Computed values

- Ca2CuGa2 (C2/m): r2SCAN meta-GGA C46 4.0 GPa
- Nb5B2S2 (Cmce): r2SCAN meta-GGA unscreened Drude plasma frequency ħω_p 3.48 eV, smallest principal value of unscreened ħω_p 2.56 eV, lowest plasmon frequency 22.35 eV, αs (opaque sample) 42 %, light transmittance τv of a 10 nm layer 23 %, energy width ΔE of the hyperbolic window 0.00 eV
- PdPtCu6 (P4/mmm): r2SCAN meta-GGA real part of the dielectric function at 633 nm -11, dielectric loss factor ε″ at 633 nm wavelength 18
- ScNbW4 (F-43m): r2SCAN meta-GGA density of states at the Fermi energy including spin-orbit interaction 0.35 per eV per atom, cohesive energy with SOC 6.77 eV atom⁻¹
- BaMg10Au2 (Fmmm): r2SCAN meta-GGA cell volume per atom 23.3 Å³/atom
- TiRhPdAu (Pmmm): r2SCAN meta-GGA real part of the dielectric function at 633 nm 9.1, dielectric loss factor ε″ at 633 nm wavelength 52
- SrCrHO2 (P4/mmm): r2SCAN meta-GGA magnitude of the Cr quadrupole coupling constant 23.7 MHz, highest nuclear quadrupole resonance frequency of chromium 11.9 MHz, electric field gradient Vzz at O 6.02 ×10²¹ V/m², asymmetry parameter of the electric field gradient at O 0.84, magnitude of the O quadrupole coupling constant 3.72 MHz, highest nuclear quadrupole resonance frequency of oxygen 1.01 MHz
- BaCaAl4O8 (Imm2): r2SCAN meta-GGA magnitude of the Ca quadrupole coupling constant 2.76 MHz, highest nuclear quadrupole resonance frequency of calcium 0.585 MHz, electric field gradient Vzz at Al -0.69 ×10²¹ V/m², asymmetry parameter of the electric field gradient at Al 0.54, magnitude of the Al quadrupole coupling constant 2.45 MHz, highest nuclear quadrupole resonance frequency of aluminum 0.700 MHz
- Li3Ce2ZrSe6 (C2/m): HSE06 hybrid DFT computed direct gap Eg^dir 0.49 eV
- Ca3Ag4Si4 (Immm): r2SCAN meta-GGA formation energy from the elements -0.33 eV atom⁻¹
- Sr2Zn2Sb3 (C2/m): r2SCAN + spin-orbit coupling SOC-induced valence-band spin splitting 0.00 meV, linear-in-k valence-band spin-splitting parameter 0.00 eV Å, conduction-band spin splitting Δc 0.00 meV, spin-splitting parameter α of the conduction band 0.00 eV Å
- weberite-type La3TaO7 (Cmcm): r2SCAN meta-GGA C11 207 GPa, C12 97.9 GPa, C13 95.7 GPa, C22 247 GPa, C23 115 GPa, C33 292 GPa